DFT results

formula, space group, case, experiment, method, remark, result
Al2PSb, P-4m2, -1.2% uniaxial strain along [100], -, PBE, -, "energy relative to the unstrained structure 1.184 meV/atom; σ (uniaxial, tension positive) -1.203 GPa"
hexagonal AgAuY2O4, P-6m2, -, -, revPBE, doubtful, hole conductivity effective mass (directional harmonic mean) 0.789 mₑ
CoAg2Cu2, R3m, -, -, r2SCAN, -, density of electronic states g(E) within roughly 0.2 eV on either side of the Fermi level 0.447 states/eV per atom; spin polarization near the Fermi level -39.47 %; largest local magnetic moment (spin contribution) 2.048 Bohr magnetons
InGaSe2, -, "2D sheet, in-plane ε_xx = ε_yy = +0.75%", -, r2SCAN, -, "hole conductivity effective mass (directional harmonic mean) 3.052 mₑ; energy relative to the unstrained structure 0.846 meV/atom; average in-plane stress σ_2D (+ tensile, − compressive) 0.622 N/m"
tetragonal YAlN2, P4/mmm, -, -, PBEsol, -, computed minimum direct band gap 0.501 eV
ReO3-type AlF3, -, -, AlF3 (R-3c): band gap = 11.0 eV (approximate value), GW (G₀W₀@PBEsol), -, computed band-gap energy 12.3 eV
Al3PSb2, P3m1, on the lattice of Al3AsSb2, -, PET-OMat-S (machine-learned potential), -, polycrystalline shear modulus in the Voigt-Reuss-Hill approximation 29.63 GPa; VRH Young's modulus 73.54 GPa; second-order elastic constant C11 88.37 GPa; second-order elastic constant C12 30.09 GPa; second-order elastic constant C13 21.28 GPa; second-order elastic constant C33 104.0 GPa
orthorhombic MnFePtNi, Pmmm, "+2.4% strain along the [100] axis, no transverse cell relaxation", -, PBE, -, "density of electronic states g(E) within roughly 0.2 eV on either side of the Fermi level 1.087 states/eV per atom; spin polarization near the Fermi level -44.55 %; largest local magnetic moment (spin contribution) 3.394 Bohr magnetons; energy relative to the unstrained structure 5.838 meV/atom; σ (uniaxial, tension positive) 5.932 GPa"